DFT results

Task: estimate the r²SCAN+SOC result for cubic BaFeO3 in Pm-3m (+2.4% biaxial strain in the (111) plane, other dimensions held).
Answer: calculated band gap 0.00 eV

Task: estimate the DFT (r2SCAN) result for MgZn3Se3Te in P3m1.
Answer: hole mass (harmonic mean over directions) 0.329 m_e